First-principles data

Q: What does transition-state theory on RPBE//r2SCAN+rVV10 give for the reaction SiH4(g) + Cl* → H* + SiH3Cl(g) (exchange with a surface group; the two bonds swap partners) at a surface Si atom on Cl-covered Si(001)-2×1, strained by −3.0% in its plane (2.22 nm² cell) (remark: not checked against measurements)?
A: The log10 of the rate of crossing the barrier in s⁻¹ (from the gas at 1 Torr, per free site, 400 °C) is -14.5, the log10 of the rate of crossing the barrier in s⁻¹ (from the gas at 1 Torr, per free site, 600 °C) is -10.5, the log10 of the rate of crossing the barrier in s⁻¹ (from the gas at 1 Torr, per free site, 800 °C) is -7.9 and the log10 of the rate of crossing the barrier in s⁻¹ (from the gas at 1 Torr, per free site, 1000 °C) is -6.1.

Q: What does transition-state theory on ωB97M-V//r2SCAN+rVV10 give for the reaction O-Si(nPr)(OMe)2* + H → O-Si(nPr)(OMe)* + MeOH (ligand's removal by a hydrogen atom; following O-H* + Si(nPr)(OMe)3 → O-Si(nPr)(OMe)2* + MeOH; the grafted Si is bonded to one O of the surface) on α-cristobalite SiO2(101) with 4.9 single silanols per nm² (1.63 nm² cell) (remark: not checked against measurements)?
A: The log10 of the rate of crossing the barrier in s⁻¹ (from the gas at 1 Torr, per free site, 100 °C) is -16.7, the log10 of the rate of crossing the barrier in s⁻¹ (from the gas at 1 Torr, per free site, 200 °C) is -12.1, the log10 of the rate of crossing the barrier in s⁻¹ (from the gas at 1 Torr, per free site, 300 °C) is -9.1 and the log10 of the rate of crossing the barrier in s⁻¹ (from the gas at 1 Torr, per free site, 400 °C) is -7.0.

Task: estimate the transition-state theory on rev-vdW-DF2//r2SCAN+rVV10 result for the reaction Ge2H6(g) → GeH3* + GeH3* (dissociative adsorption; the two halves go to facing atoms of two dimer rows) at whichever two nearby dimer atoms give the lowest path (bare Ge and bare Ge) on clean Si(001)-2×1, with its top layer of Ge (2.36 nm² cell) (remark: r2SCAN+rVV10 missed its lab check on barriers).
Answer: log10 of the rate of crossing the barrier in s⁻¹ (from the gas at 1 Torr, per free site, 400 °C) 0.2, log10 of the rate of crossing the barrier in s⁻¹ (from the gas at 1 Torr, per free site, 600 °C) 0.6, log10 of the rate of crossing the barrier in s⁻¹ (from the gas at 1 Torr, per free site, 800 °C) 0.9, log10 of the rate of crossing the barrier in s⁻¹ (from the gas at 1 Torr, per free site, 1000 °C) 1.1, log10 of the rate constant of crossing the barrier in s⁻¹ (from the adsorbed state, 400 °C) 7.4 and log10 of the rate constant of crossing the barrier in s⁻¹ (from the adsorbed state, 600 °C) 8.5

Q: What does transition-state theory on HSE06-D3(BJ)//r2SCAN+rVV10 give for the reaction Si3H8(g) → Si2H5* + SiH3* (dissociative adsorption) at the two atoms of one dimer (bare Ge and bare Ge) on otherwise chlorine-covered germanium (001)-(2×1) surface (2.56 nm² cell) (remark: r2SCAN+rVV10 missed its lab check on barriers; one fragment hasn't reached its own site)?
A: The log10 of the rate of crossing the barrier in s⁻¹ (from the gas at 1 Torr, per free site, 500 °C) is 4.1, the log10 of the rate constant of crossing the barrier in s⁻¹ (from the adsorbed state, 300 °C) is 9.2, the log10 of the rate constant of crossing the barrier in s⁻¹ (from the adsorbed state, 400 °C) is 9.5 and the log10 of the rate constant of crossing the barrier in s⁻¹ (from the adsorbed state, 500 °C) is 9.8.

Task: estimate the transition-state theory on rev-vdW-DF2//r2SCAN+rVV10 result for the etch step (*N)HfF3 + H2O(g) → *NH + HfF3(OH)(g) (H2O breaking the last Hf-N back bond; once the site has reacted with 2 HF; Hf in place of the reacting Si atom; the site also has a dative bond to *NH2) on NH2/NH-terminated β-Si3N4(0001) (6.0 NH2/nm², 6.0 NH/nm²) (1.50 nm² cell) (remark: r2SCAN+rVV10 missed its lab check on barriers; the products lie above the transition state).
Answer: log10 of the rate of crossing the barrier in s⁻¹ (from the gas at 1 Torr, per free site, 25 °C) -1.0, log10 of the rate of crossing the barrier in s⁻¹ (from the gas at 1 Torr, per free site, 250 °C) -0.1, log10 of the rate of crossing the barrier in s⁻¹ (from the gas at 1 Torr, per free site, 600 °C) 0.4, log10 of the rate constant of crossing the barrier in s⁻¹ (from the adsorbed state, 25 °C) 3.7, log10 of the rate constant of crossing the barrier in s⁻¹ (from the adsorbed state, 250 °C) 7.3 and log10 of the rate constant of crossing the barrier in s⁻¹ (from the adsorbed state, 600 °C) 9.2